Calculated properties

double perovskite BaLaMn2O6, no spin by DFT-PBE -> density of states within about 0.2 eV of the Fermi energy 1.125 states/eV per atom, E − E_FM (FM-initialized reference) 1180 meV per Mn atom
α-Cr by WC -> density of states within about 0.2 eV of the Fermi energy 0.684 states/eV per atom, mean Fermi velocity ⟨v_F⟩ 5.410 10⁵ m/s
Li6NBi (P-6m2) by RPBE -> density of states within about 0.2 eV of the Fermi energy 0.034 states/eV per atom
Pb2FeBiO6 (Fm-3m), at 4 GPa by r²SCAN+rVV10 -> density of states within about 0.2 eV of the Fermi energy 0.084 states/eV per atom, spin polarization around the Fermi energy 30.48 %, highest spin magnetic moment among all atomic sites 3.982 μ_B